Computed values

DD-PBE0 on HSE06 geometries predicts that Zr-site Nb neighboring O-site N in m-zirconium oxide (charge +1, spin 1/2, on the O site with 3 Zr at a mean 2.09 Å, about C1 symmetry, nucleus: Zr with 6 O at 2.03 to 2.27 Å and 1 N at 2.25 Å, 2.25 Å from the atom with the most spin) (remark: not checked against measurements; this charge is never the stable one) has a quadrupole interaction constant eQV_zz/h for zirconium-91 of -26.7 MHz. r2SCAN predicts that Si dangling-bond defect of the Si_2O≡Si type near the interface of HfO$_{2}$ on Si(001) (0.4 Å into the Si from interface 1, the upper (001) face of Si against HfO2, total charge 0, reaction: Si-F + H2O → Si-OH + HF) (remark: one path at one site in one model; an end point may not be fully relaxed; not checked against measurements) has an initial state (IS) energy with the noninteracting neutral passivated defect and H$_{2}$O gas molecule as the reference of -0.07 eV and a product-state energy referenced to the isolated neutral passivated defect and gaseous H$_{2}$O of 0.60 eV. r2SCAN+rVV10 gives the band of the O-H stretch of hydrogen-bonded OH bonded to Ga and In (one mode per cell) at the reacting site before the step O-SiH3* + H2O → O-SiH2(OH)* + H2 (earlier: SiH3(NiPr2) binds at O-H and loses NiPr2 as HNiPr2) on amorphous InGaZnO$_{4}$ with 6.9 OH/nm² (slab model with a cell area of 1.2 nm²) (remark: such values missed their lab check in r2SCAN+rVV10; one small patch, and a learned potential made the glass; rough for a hydrogen-bonded group) an anharmonic frequency (Morse estimate) of 3123 cm-1. r2SCAN predicts that interstitial P in TaN in P-62m (most stable site, P takes a site of N and pushes that atom out, P next to 5 N and 5 Ta, host N displaced off the lattice sites) has a q$_{Bader}$(P) of -1.07 e and a Bader atomic volume of phosphorus of 14.4 Å3. r2SCAN predicts that Cl at the Σ5 (310)/[001] symmetric tilt GB in body-centred cubic W (1 solute atom per 0.79 nm²) (remark: not checked against measurements) has a free-surface segregation energy, ΔE$_{seg}$^FS, relative to substitutional solute in bulk W, with the solute where cleavage leaves it (negative = segregation favored) of -7.52 eV. RPBE gives Sc at the coincidence boundary between Mo (110) and TiN (001) (Γ = 1/0.84 atoms/nm², 12:10 interface supercell, twisted by 26.2°, TiN lattice strained -1.9% and -4.1%) (remark: the same calculation in r2SCAN missed its lab check; an idealized interface, with no sites tried inside the TiN; the fracture surfaces are metastable) a Δ(2γ_int) per solute atom in the Rice-Wang model, solute on the Mo fracture surface (negative = embrittling) of -0.59 eV. r2SCAN gives an O atom (bonded to 1 Ga and 3 Zn; 3.99 Å from the defect) at an O vacancy (charge 0; the missing O was bonded to 1 Ga and 3 Zn; nearest metals Ga at 1.5 Å, Zn at 1.6 Å, Zn at 2.7 Å, Zn at 2.8 Å and Zn at 3.1 Å) in a-GaZnO (Ga:Zn = 1:5) (remark: not checked against measurements; a learned potential made the glass; with the core hole its sign may differ) an initial-state O 1s core-level shift (CLS) from the mean O binding energy in the defect-free film of -0.29 eV and an initial-state O 1s core-level binding energy shift relative to the same atom in the defect-free structure of -0.15 eV. optB86b-vdW on r2SCAN geometries predicts that Al-site Sn in cubic purple gold in Fm$\bar{3}$m (chemical potentials bounded by the elemental phases or spontaneous vacancy formation, competing compounds not considered) (remark: not checked against measurements) has a solution energy of Sn under Au-rich conditions, relative to bulk Sn of 0.26 eV and a solution energy of Sn under Al-rich conditions, relative to bulk Sn of 0.92 eV. PBE0-D3(BJ)/SMD//B3LYP-D4 gives the cleavage of the Si-H bond of SiH$_{2}$(GeH$_{3}$)-H (a cluster model of SiGe) by HF with H$_{3}$O⁺ in aqueous solution (with 3 extra waters treated explicitly, 1 mol L⁻¹ preassembled etchant, direct pathway involving no adduct) (remark: this method missed its lab check) a Gibbs energy of activation at 25 °C taken as the largest increase from the reactants or any preceding minimum of 94.3 kJ mol⁻¹ and a log10 k (Eyring, per bond, k in s⁻¹, 25 °C, 1 M preassociated etchant) of -3.7. RPBE predicts that In2 cluster on Ag(111) (putative global minimum, unreacted with the surface) (remark: the same calculation in r2SCAN+rVV10 missed its lab check) has a binding energy per atom relative to isolated adatoms (positive = bound) of 0.06 eV, a reaction energy for cluster(N) → cluster(N−1) + isolated adatom, all adsorbed of 0.13 eV and an E$_{bind}$ per atom, free-atom reference (positive = stable) of 1.77 eV. HSE06 gives Si-site vanadium neighboring C-site S in 4H-silicon carbide in P6$_{3}$mc (4H polytype, charge 0, spin 3/2, on the quasi-cubic site of C and the quasi-cubic site of Si, about Cs symmetry, nucleus: V with 4 C at 2.02 to 2.49 Å and 1 S at 2.30 Å, part of the defect and with the most spin) (remark: transition-metal guests' couplings missed their lab check; the orbital term is left out, and may be large) a Fermi contact contribution to the ⁵¹V hyperfine coupling of -72.4 MHz and a ⁵¹V anisotropic hyperfine coupling constant b (A$_{∥}$ = A$_{iso}$ + 2b) of -6.81 MHz. r2SCAN-D4//ωB97X-D3(BJ) gives the gas-phase dissociative ionization e⁻ + SbCl2(NHtBu) → SbCl2⁺ + NHtBu + 2 e⁻ (remark: not checked against measurements) a thermochemical onset at 0 K of 10.84 eV. PBEsol predicts that the band of the antisymmetric W-F stretch of F bonded to Ru and W (one mode per cell) at the reacting site after the step WF6 → WF5* + F* on Ru(0001) with a (2×2) O adlayer at quarter-monolayer coverage in hcp hollows (slab model with a cell area of 1.0 nm²) (remark: not checked against measurements; the product may have lower forms) has an IR intensity per cell with the field normal to the surface of 1.1 km/mol. r2SCAN+rVV10 gives a cluster of 3 Mg atoms on the clean rutile TiO$_{2}$(110) surface (putative global minimum, unreacted with the surface) (remark: this method missed its lab check; depends on the slab's thickness) a binding energy per atom relative to isolated adatoms (positive = bound) of -0.03 eV, a reaction energy for cluster(N) → cluster(N−1) + isolated adatom, all adsorbed of -0.23 eV, an E$_{f}$/atom, referenced to the bulk metal of -0.63 eV and an E$_{bind}$ per atom, free-atom reference (positive = stable) of 2.44 eV. DD-PBE0 on HSE06 geometries gives Ga-site Fe neighboring N-site As in wurtzite gallium(III) nitride (charge +1, spin 2, about C3v symmetry, nucleus: Ga with 4 N at 1.92 to 1.98 Å, 2.85 Å from the atom with the most spin, mean of 3 alike) (remark: may be spin-contaminated; the isotropic part lacks core polarization) a ⁶⁹Ga isotropic hyperfine coupling of 6.27 MHz and an axial hyperfine coupling constant b of ⁶⁹Ga (with A∥ = a + 2b) of 0.82 MHz. RPBE on rescaled r2SCAN geometries predicts that a freestanding nanowire (growth direction [001], diameter 0.59 nm) of tetragonal ditungsten nitride in I4$_{1}$/amd (18-atom W$_{12}$N$_{6}$ repeat unit, axial transport at 300 K) (remark: not checked against measurements; functionals differ widely on its moments) has a ballistic quantum conductance at ΔE$_{F}$ = -0.2 eV of 2.80 G₀, a ballistic quantum conductance at ΔE$_{F}$ = -0.1 eV of 1.74 G₀, a ballistic quantum conductance at ΔE$_{F}$ = +0.1 eV of 1.54 G₀ and a ballistic quantum conductance at ΔE$_{F}$ = +0.2 eV of 1.06 G₀. harmonic transition-state theory on RPBE//rev-vdW-DF2 predicts that the reaction RhCp(CO)2* → RhCp(CO)* + CO* on Rh(211) (remark: a bond is so stretched that an adsorbate may be little more than its pieces; the path may not begin at the reactant's pose; it probably has a faster way to split) has a log10 k$_{fwd}$ (s⁻¹) at 200 °C of 11.6, a log10 k$_{fwd}$ (s⁻¹) at 300 °C of 11.9 and a log10 k$_{fwd}$ (s⁻¹) at 400 °C of 12.1. r2SCAN-D4/SMD//B3LYP-D4 predicts that the aqueous-phase oxidation of SiH$_{2}$(GeH$_{3}$)-GeH$_{3}$ (a model cluster for SiGe) with H$_{2}$O$_{2}$ at the Si-Ge bond (1 additional explicit water molecule(s), etchant 1 mol/L, single-step oxidation) (remark: this method missed its lab check; the change with temperature is unreliable; ωB97M-V's barriers for Ge and SiGe are far above those from measured etch rates) has a decadic logarithm of the Eyring–Polanyi rate per bond in s⁻¹ at 80 °C with etchant at 1 mol dm⁻³ of -8.2. rev-vdW-DF2 predicts that CHCHCCHCHCHC on the Ni/Si-terminated NiSi(010) surface (b < a < c setting) (remark: the surface itself rearranges) has a d$_{min}$(C–Si), adsorbate C to surface Si of 1.85 angstrom, a d$_{min}$(C–Ni), adsorbate C to surface Ni of 2.07 angstrom and a longest C-C bond length in the adsorbate of 1.45 angstrom. ωB97M-V/SMD//B3LYP-D4 with 12 explicit outer waters gives [Bi(H$_{2}$O)$_{8}$]³⁺(aq) + C$_{10}$H$_{12}$N$_{2}$O$_{8}$⁴⁻(aq) ⇌ [Bi(C$_{10}$H$_{12}$N$_{2}$O$_{8}$)(H$_{2}$O)$_{2}$]⁻(aq) + 6 H$_{2}$O (ligand, in any protonation state: ethylenediaminetetraacetate) (remark: this method missed its lab check; the method's mean absolute error on like measurements is 2.5 log units) a log10 of the complex formation constant at 25 °C of 39.2 and a Δ$_{r}$G° at 25 °C of -223.9 kJ mol⁻¹. r2SCAN+rVV10 predicts that the band of the antisymmetric C-H stretch of CH3 bonded to C (2 modes per cell) at the reacting site after the step O-SiMe3* + ZnEt2 → O-ZnEt* + SiMe3Et (earlier: SiMe3(NMe2) binds at O-H and loses NMe2 as HNMe2) on hydroxylated α-cristobalite SiO$_{2}$(101) (single silanols, 4.9 OH/nm²) (slab model with a cell area of 1.6 nm²) (remark: not checked against measurements; the product may have lower forms) has an IR intensity per cell with the field normal to the surface of 19 km/mol. HSE06 predicts that a H interstitial defect neighboring Hf-site Sc in ordered Hf$_{0.5}$Zr$_{0.5}$O$_{2}$ in Pc (polar orthorhombic phase, Hf and Zr in alternate (001) planes, charge +1, spin 1/2, about C1 symmetry, nucleus: H with 1 O at 0.98 Å, 1 Sc at 2.28 Å and 1 Zr at 2.49 Å, part of the defect, 3.14 Å from the atom with the most spin) has an isotropic hyperfine constant a of the ¹H nucleus of -0.24 MHz, an axial component b of the ¹H hyperfine tensor (with A∥ = a + 2b) of 1.97 MHz and an integrated spin magnetization in the atom's Voronoi volume of 0.000 electrons. BEEF-vdW on rev-vdW-DF2 geometries gives an ordered monolayer of the phosphonic acid C11H25O4P (R-PO(OH)2 → RPO3H* + ½ H2, R = 11-hydroxyundecyl) on adsorbate-free Al(111) surface (molecules packed at 4.15 per nm², 2 to a cell) (remark: not checked against measurements; a thicker slab binds a little more weakly) a per-molecule reaction energy ΔE$_{r}$ (from the uncoated surface and gaseous reactant, ΔE$_{r}$ < 0 favorable) of -3.04 eV. ωB97X-D3(BJ) gives the reactant complex of the gas-phase protolysis MoOCl$_{4}$ + CH$_{3}$C(O)OH → MoO(CH$_{3}$C(O)O)Cl$_{3}$ + HCl (spin multiplicity 1) a Mo–Cl distance (bond broken in the reaction) of 2.37 angstrom, a Mo-Cl MBO (bond broken on reaction) of 0.90, a H–O distance (bond broken in the reaction) of 0.99 angstrom, a H-O MBO (bond broken on reaction) of 0.89, a Mo-O internuclear distance for the bond formed in going from reactants to products of 2.35 angstrom and a Mayer bond index of the Mo-O bond that the reaction creates of 0.24. r2SCAN molecular dynamics predicts that the recoil ejection of HfCl from the surface of amorphous HfO$_{2}$ with 6.7 OH per nm², then with OH replaced by Cl at 6.7 per nm² (HfCl (bridging ligands included) given a 15.38 eV kick normal to and out of the surface, 3 Hf-O, 3 Hf-Cl and 1 Cl-Hf bonds to the surface, Hf lying 3.66 Å below the top atom, 1.19 nm² lateral cell, 0 K, one MD run, desorbing fragment = kicked atoms with retained ligands, minus any that broke loose) (remark: may be off, as the trajectory didn't conserve energy well; a learned potential made the glass) has a magnetization inside the outgoing fragment's atomic spheres at 179.74 fs of 0.00 μB, a magnetization inside the outgoing fragment's atomic spheres at 227.74 fs of 0.00 μB, a magnetization inside the outgoing fragment's atomic spheres at 296.69 fs of 0.00 μB, a magnetization inside the outgoing fragment's atomic spheres at 376.18 fs of 0.00 μB, a magnetization inside the outgoing fragment's atomic spheres at 436.18 fs of 0.00 μB and a magnetization inside the outgoing fragment's atomic spheres at 505.14 fs of 0.00 μB. r2SCAN gives the amorphous phase of In-Ga-Zn-O with 3:2:1 cation stoichiometry (defect-free) (remark: such values missed their lab check; a learned potential made the glass) a maximum mean magnitude of the ⁶⁷Zn nuclear quadrupole coupling constant C_Q over 8 quenched samples of 21.7 MHz, a 1σ scatter of the mean absolute C_Q = e²qQ/h of ⁶⁷Zn over 8 quenched samples of 0.6 MHz, a mean size of the quadrupole coupling C_Q of ⁷¹Ga, mean over 8 quenched samples of 16.1 MHz, a mean size of the quadrupole coupling C_Q of ⁷¹Ga, lowest of 8 quenched samples of 14.4 MHz, a gallium-71 mean absolute C_Q (max of 8 quenched samples) of 17.9 MHz and a sample-to-sample 1σ of the mean ⁷¹Ga quadrupolar coupling strength C_Q, 8 quenched samples of 1.2 MHz. DD-RSH-CAM predicts that Na on In's site in InAl3As4 in P-43m (an ordered alloy) (remark: not converged with the cell's size) has an acceptor ionization energy (0/1−) of 0.66 eV, a (0/1−) defect level below the bottom of the conduction band of 1.59 eV, a (1−/2−) defect level above the top of the valence band of 0.92 eV and a (1−/2−) defect level below the bottom of the conduction band of 1.34 eV. HSE06 predicts that a N-on-O antisite neighboring Si-site B in orthorhombic disilicon dinitride oxide in Cmc2$_{1}$ (charge +1, spin 1/2, about C1 symmetry, nucleus: N with 3 Si at 1.66 to 1.75 Å, 2.99 Å from the atom with the most spin) has an isotropic part of the nitrogen-14 hyperfine tensor of 1.45 MHz, a dipolar hyperfine coupling T of ¹⁴N (A∥ = A$_{iso}$ + 2T) of 0.86 MHz, a C$_{Q}$(¹⁴N) of -2.15 MHz, a quadrupolar asymmetry parameter η$_{Q}$ of 0.15, an integrated spin magnetization in the atom's Voronoi volume of 0.013 electrons and a s-orbital spin population in the atom's PAW sphere of 0.001 electrons. r2SCAN+rVV10 gives one H2 molecule in amorphous GeSe (at one cell's bottleneck, centred 2.4 Å from the nearest atom of the undisturbed glass, closest contact H to Se 2.49 Å, at the transition state) (remark: a learned potential made the glass; the top is approximate, as no saddle converged) a molecular Bader charge of -0.05 e, a molecular bond length of 0.749 angstrom, a maximum displacement magnitude among the glass matrix atoms of 0.46 angstrom and a glass-network distortion energy ΔE$_{dist}$ of 0.15 eV. ωB97M-V/C-PCM//B3LYP-D4 gives Ge–O bond cleavage in Ge(OH)$_{3}$-OSiH$_{3}$ (a cluster model of SiGe oxide) by aqueous HF$_{2}$⁻ (no additional explicit H2O molecules, 1 mol/L etchant, associative route) (remark: this method missed its lab check; with so few waters the separated reactants lie too high, so the etchant seems too reactive) a free energy of the pre-reaction complex with respect to the isolated reactants at 25 °C of -4.8 kJ mol⁻¹, a ΔG of TS1 for Ge-F bond formation at 25 °C with respect to the separate reactants of -3.1 kJ mol⁻¹, a G$_{rel}$ of the intermediate (adduct, 25 °C, separated reactants as reference) of -12.0 kJ mol⁻¹, a Gibbs free energy of TS2 (Ge–O bond cleavage with H transfer) relative to the separated reactants at 25 °C of 18.0 kJ mol⁻¹ and a Gibbs free energy change from the separated reactants to the product complex at 25 °C of -30.2 kJ mol⁻¹. r2SCAN+rVV10 predicts that a 3-atom Fe cluster on bare GaAs(110) (lowest form found, unreacted with the surface) (remark: this method missed its lab check; an atom lies within the surface; rests on an intact structure that is metastable against reacting with the surface) has a binding energy per atom relative to isolated adatoms (positive = bound) of 0.41 eV, a reaction energy for cluster(N) → cluster(N−1) + isolated adatom, all adsorbed of 0.82 eV, an E$_{f}$/atom, referenced to the bulk metal of 1.68 eV and an E$_{bind}$ per atom, free-atom reference (positive = stable) of 3.20 eV. G0W0@ωB97X-D3(BJ)//ωB97X-D3(BJ) predicts that gaseous Mo(CO)4(PMe3) (name: tetracarbonyl(trimethylphosphine)molybdenum) (remark: not checked against measurements) has a binding energy of occupied level 1, counted from the highest, with levels of like energy grouped of 7.4 eV, a binding energy of occupied level 2, counted from the highest, with levels of like energy grouped of 7.6 eV, a binding energy of occupied level 3, counted from the highest, with levels of like energy grouped of 10.0 eV, a binding energy of occupied level 4, counted from the highest, with levels of like energy grouped of 12.4 eV, a binding energy of occupied level 5, counted from the highest, with levels of like energy grouped of 13.1 eV and a binding energy of occupied level 6, counted from the highest, with levels of like energy grouped of 13.7 eV.